Calculated properties

With ωB97X-D3(BJ), we obtain for gaseous MoH(OSi(OH)(OSiH3)2)(MeCp)(CO)(NO) a dipole moment μ of 4.16 D.

Calculations on a vacancy–H defect pair (Va_O–H_i) in sapphire (Al2O3) (charge +1, C2 symmetry, local vibrational mode: the highest of 3) with DFT (r2SCAN) (remark: the H fills the vacancy) yield a harmonic wavenumber of 1262 1/cm and a harmonic LVM frequency ω after D-for-H substitution at the defect of 927 1/cm.

Calculations on a surface N atom (bonded to 2 Si, and to O of the adsorbate; 0.3 Å below the adsorbate-free surface's top heavy atom) beside intact adsorbed O2 on clean β-Si3N4(0001) surface (coverage 0.67 per nm²) with PBEsol ΔSCF on r2SCAN+rVV10 geometries (remark: its lab check passed, but had no case like this; the surface is metastable, as it has a lower form; at best metastable, as a reacted form is lower) yield a N 1s core ionization energy (relative to the vacuum level of the surface with no adsorbate, calibrated using one experimental peak) of 405.30 eV and a N 1s BE shift from the substrate signal of 2.49 eV.

Calculations on the reaction [C5H7O2]* + Hf(NEtMe)4 → NEtMe* + [C5H7O2]Hf(NEtMe)3* (Hf(NEtMe)4 = tetrakis(ethylmethylamido)hafnium) at a full inhibitor layer of acetylacetone (enol) (bound by Hacac → C5H7O2* + ½ H2; 2.7 per nm²) on bare Cu(111) slab (1.48 nm² cell, gas at 10 Pa) with transition-state theory on optB88-vdW//r2SCAN+rVV10 (remark: not checked against measurements; from a constrained structure, not a true saddle; the product can fall back, so it assumes a further step that takes 1 s; with estimated vibrations) yield a log10 of the net rate per site in s⁻¹ at 150 °C, ignoring competing reactions of -8.1, a log10 of the net rate per site in s⁻¹ at 250 °C, ignoring competing reactions of -9.4 and a log10 of the net rate per site in s⁻¹ at 350 °C, ignoring competing reactions of -10.5.

With B2GP-PLYP-D3(BJ)//ωB97X-D3(BJ), we obtain for the gas-phase ion-pair formation e⁻ + MgH(NEtMe) → MgH⁻ + NEtMe⁺ (rearranged) + e⁻ (remark: not checked against measurements) a thermochemical reaction threshold ΔE(0 K) of 7.45 eV.

With transition-state theory on rev-vdW-DF2//r2SCAN+rVV10, we obtain for tricarbonyl(trimethylenemethane)ruthenium adsorbed on a full inhibitor layer of butyltrihydroxysilane (bound by Si(nBu)(OH)3 → SiC4H11O3* + H*; 2.8 per nm²) on methylated amorphous SiO2 with 2.8 Si-CH3/nm² and 1.4 OH/nm² (model of SiOCH) (1.45 nm² cell) (remark: not checked against measurements; one patch of a glass that a learned potential made; the slab may have a lower form; with estimated vibrations) a common logarithm of k_des in s⁻¹ for the molecularly adsorbed species leaving intact at 150 °C of 12.4.

With B3LYP-D4/C-PCM with no outer waters, we obtain for the aqueous [ZnF(OH)(H2O)3] complex (trigonal bipyramidal, singlet) a max. harmonic vib. freq. of 3836 1/cm.

With ωB97M-V//ωB97X-D3(BJ), we obtain for gaseous OAc (name: the neutral radical of the acetato ligand) an O 2p character of the excess-electron orbital in the relaxed anion of 87 %, a C 2p character of the excess-electron orbital in the relaxed anion of 8 % and a root-mean-square radius of the excess electron's orbital at the optimized anion geometry of 1.3 Å.

With scalar-relativistic r2SCAN, we obtain for an isolated pair of neutral O and Ca atoms (lowest electronic state found) a HOMO level at 1.4 Å separation of -3.47 eV and a HOMO level at 1.5 Å separation of -3.65 eV.

Calculations on the surface dissociation step AlCl3F* + * → AlCl3* + F* on Al/Ir-terminated IrAl(110) with harmonic transition-state theory on rev-vdW-DF2 (remark: this method missed its lab check on barriers; a lower path, on which other bonds change too, may exist; only an estimate, as no saddle converged) yield a lg(k_fwd/s⁻¹) at 200 °C of 2.9, a lg(k_fwd/s⁻¹) at 300 °C of 4.6, a lg(k_fwd/s⁻¹) at 400 °C of 5.8 and a 300 °C reverse rate constant per site at unit coverages, log10(k/s⁻¹) of 6.5.

With r2SCAN on r2SCAN+rVV10 geometries, we obtain for an O atom (bonded to N) of intact adsorbed N2O on p(2×2)-O/Ir(111) (0.25 ML, fcc hollow) (coverage 0.98 per nm²) (remark: at best metastable, as a reacted form is lower) a Bader charge on O in the ground state of -0.28 e, a Bader charge on O in the core-hole state, including the charge of the hole of -0.30 e and a ΔN_Bader of the adsorbate (core-hole state minus ground state, overestimates charge transfer) of 0.71.

Calculations on a Ga dangling bond (two As and one O neighbours) near the interface of Al2O3 on Ga-terminated GaAs(001) (0.7 Å into the GaAs from interface 1, the upper cation-terminated (001) face of GaAs against Al2O3) with hybrid DFT (HSE06) (remark: one site in one model; a metastable level; this method failed its lab check on Si and SiC) yield a Fermi level above the amorphous Al2O3 VBM at which charge states 0 and -1 have equal formation energy of 3.88 eV and a trap depth below the conduction band of amorphous Al2O3, 0/-1 transition of 1.56 eV.

With HSE06 on r2SCAN geometries, we obtain for an O atom (bonded to 3 In and 1 Ga; 2.63 Å from the defect) at interstitial H (charge -1; as H on metal; nearest metals Ga at 1.6 Å, Ga at 2.6 Å, In at 2.7 Å, Zn at 2.9 Å and Ga at 3.0 Å) in amorphous-phase InGaZnO4 (remark: such values missed their lab check; a learned potential made the glass; usually not the lowest form at this charge) a C_Q (e²qQ/h) of ¹⁷O of -2.46 MHz.

Calculations on the reaction H2O* + F* → HF* + OH* on Si-terminated tetragonal WSi2(112) with harmonic transition-state theory on RPBE//rev-vdW-DF2 (remark: the surface itself rearranges) yield a log10 k_fwd (s⁻¹ per site, unit coverages) at 200 °C of 5.0, a log10 k_fwd (s⁻¹ per site, unit coverages) at 300 °C of 6.1, a log10 k_fwd (s⁻¹ per site, unit coverages) at 400 °C of 6.8 and a 300 °C reverse rate constant per site at unit coverages, log10(k/s⁻¹) of 9.1.

Calculations on a Zn atom (bonded to 4 O; 2.35 Å from the defect) at interstitial H (charge -1; as a hydroxyl; nearest metals Zn at 2.2 Å, Zn at 2.4 Å, Zn at 2.4 Å, Zn at 2.4 Å and Zn at 2.4 Å) in amorphous oxide of In and Zn in the atomic ratio 1:3 with LAK on r2SCAN geometries (remark: such values missed their lab check; a learned potential made the glass; it may ionize in a larger cell; metals trap two of the electrons, and in HSE06 such forms are almost never as stable as charge +1) yield a ⁶⁷Zn quadrupolar coupling constant C_Q of 28.1 MHz.

Calculations on an unsupported (112) nanosheet comprising 8 cationic layers of t-Hf0.5Zr0.5O2 (P42/nmc) (indexed on a 3.6 × 3.6 × 5.2 Å cell, Hf and Zr in alternate planes, with 5 H2O taken up on each face per 37 Å² cell) with r2SCAN on r2SCAN+rVV10 geometries (remark: the same calculation in r2SCAN+rVV10 missed its lab check; the film left that phase as it relaxed, and what it became depends on the search; rough, as the bare film leaves this phase) yield an E_ads per H2O on the clean slab (negative if exothermic) of -1.204 eV.

Calculations on the gas-phase reaction PH2(NEt2) → PH3 + EtN=CHMe with ωB97M-V//PBE0-D3(BJ) (remark: not checked against measurements) yield a ΔH‡_298K for a single step of 331.4 kJ mol⁻¹, a Gibbs free energy of activation at 298 K and 1 bar (one step) of 330 kJ mol⁻¹, a Gibbs free energy of activation at 500 K and 1 bar (one step) of 329 kJ mol⁻¹ and a Gibbs free energy of activation at 700 K and 1 bar (one step) of 328 kJ mol⁻¹.

Calculations on one H2 molecule in vitreous TiO2 (at one cell's bottleneck, in a ring of 4 Ti and 4 O atoms, centred 1.83 Å from the nearest atom of the undisturbed glass, closest contact H to O 1.91 Å) with r2SCAN+rVV10 (remark: a learned potential made the glass; for the intact gas, which may also react with the glass) yield a length of the jump through the saddle point of 4.8 Å, a net displacement of the most displaced host atom in the barrier-crossing event of 0.6 Å, a ΔE‡ for that one hop from the shallower to the deeper site (coarser settings) of 0.78 eV and an ETS − E(deeper site) for that single hop at coarser settings of 1.03 eV.

With DFT (r2SCAN), we obtain for a Te atom occupying an O lattice site in monoclinic ZrO2 [P21/c, monoclinic] (on the O site with 3 Zr neighbours at a mean 2.09 Å, net spin 0 μB at charge +8 and 1 μB at charge +7) (remark: it has rearranged away from the named sites; one charge is never the lowest (negative U); an unsure charge correction; one vibration describes it poorly; such barriers missed their lab check, and real ones can be far lower) a classical barrier for electron capture at charge state +8 (configuration-coordinate diagram) of 0.98 eV and a non-radiative electron-capture barrier by Marcus theory, starting from charge state +8 of 0.22 eV.

With r2SCAN+rVV10//rev-vdW-DF2, we obtain for the (100) surface of Mo5Si3 [I4/mcm, tetragonal] (outer planes as cut: Mo2/Mo2/Si2/Mo2 at depths of 0.0/0.5/1.0/1.9 Å, axes: 9.7 × 9.7 × 4.9 Å) (remark: not checked against measurements) an E_vac − EF of 4.18 eV.

Calculations on the gas-phase reaction SiH(NMe2)3 + HF → SiHF(NMe2)2 + HNMe2 with ωB97M(2)//PBE0-D3(BJ) (remark: not checked against measurements; the barrier from the reactants' complex may be much higher) yield a ΔH^‡ at 298 K for one step, referenced to isolated reactants of 4.0 kJ mol⁻¹.

With scalar-relativistic PBE0, we obtain for a pair of neutral Ti and Ge atoms in vacuum (lowest electronic state found, relative to the separate atoms) (remark: not checked against measurements) a potential energy of interaction with the atoms 0.6 Å apart of 658.3 eV, a potential energy of interaction with the atoms 0.7 Å apart of 391.5 eV, a potential energy of interaction with the atoms 0.8 Å apart of 247.3 eV, a potential energy of interaction with the atoms 0.9 Å apart of 158.9 eV, a potential energy of interaction with the atoms 1 Å apart of 101.6 eV and a potential energy of interaction with the atoms 1.1 Å apart of 64.85 eV.

Calculations on the gas-phase dissociative electron attachment e⁻ + SiF3(OtBu) → SiF3⁻ + OtBu with B2GP-PLYP-D3(BJ)//ωB97X-D3(BJ) (remark: not checked against measurements) yield a thermochemical reaction threshold ΔE(0 K) of 3.21 eV.

With scalar-relativistic r2SCAN, we obtain for an isolated pair of neutral Mg and Se atoms (lowest electronic state found, classical scattering by the repulsive part of the potential, Mg striking Se at rest, by laboratory energy) (remark: not checked against measurements) a stopping cross section due to elastic nuclear collisions at 131 eV of 148 eV Å², a stopping cross section due to elastic nuclear collisions at 392 eV of 256 eV Å², a stopping cross section due to elastic nuclear collisions at 1308 eV of 426 eV Å² and a stopping cross section due to elastic nuclear collisions at 3923 eV of 583 eV Å².

With r2SCAN+rVV10, we obtain for zinc blende ZnO with Li on 16.7% of the cation sites and B on 16.7% of the cation sites (stress-free, one quasi-random Zn32Li8B8O48 cell) (remark: not checked against measurements) a total energy relative to the wurtzite structure of -0.7 meV per formula unit.

With r2SCAN+rVV10, we obtain for Gd–Ti co-doped polar o-phase ZrO2 (Pca2_1) with Gd on 6.25% and Ti on 3.12% of cation sites, compensated by vacancies on 1.56% of O sites (stress-free, one quasi-random Zr29Gd2TiO63 cell, uniform polarization reversal through the tetragonal structure) (remark: not checked against measurements) a ferroelectric switching barrier of 19.3 meV per formula unit, an end-point energy difference of the switching path (final minus initial) at fixed dopant arrangement of 0.1 meV per formula unit and a half the switched polarization along c of 47.3 μC/cm2.

Calculations on the gas-phase ion-pair formation e⁻ + HfEt(NMe2)3 → Hf(NMe2)3⁺ + C2H5⁻ + e⁻ with B2GP-PLYP-D3(BJ)//ωB97X-D3(BJ) (remark: not checked against measurements) yield a thermochemical reaction threshold ΔE(0 K) of 8.73 eV.

Calculations on HfCl2⁻ formation by gas-phase elimination of atomic Cl from HfCl3⁻ with ωB97M-V//ωB97X-D3(BJ) (remark: not checked against measurements) yield an energy of dissociation at 0 K of 5.13 eV.

Calculations on Ni(cyclo[C(CHCH3)CHCHCHCH])(EtCp) adsorbed on Ni-terminated δ-Ni2Si(100) (axes b < a < c) with rev-vdW-DF2 yield an adsorbate net charge from Bader charge analysis of -0.73 e, a work function change upon adsorption at one adsorbate per 1.57 nm² of -0.97 eV and a highest unscaled harmonic adsorbate frequency ω_max of 3118 1/cm.

Calculations on a Cl atom (in Cl4Ta; bonded to Ta) of the adsorbed product of the step TaCl5 → TaCl4* + Cl* on Ru(0001) (clean surface) (coverage 0.99 per nm²) with r2SCAN ΔSCF on r2SCAN+rVV10 geometries (remark: its lab check passed, but had no case like this; the product may have lower forms) yield a Cl 2p3/2 core-level binding energy (CLBE, Fermi-level reference, aligned to one measured peak) of 198.49 eV.

Calculations on Zn on Si's site in Ti5Si3 [P63/mcm] with optB86b-vdW on r2SCAN geometries (remark: not checked against measurements) yield a dissolution energy of Zn with elemental bulk Zn and Si as reference states of 1.82 eV.

With r2SCAN+rVV10//rev-vdW-DF2, we obtain for WO2F2(ads) → WO2F(ads) + F(ads) on the W(110) surface (remark: this method puts whole depositions too far uphill) a reaction energy E_rxn, non-interacting separate adsorbates of -0.09 eV.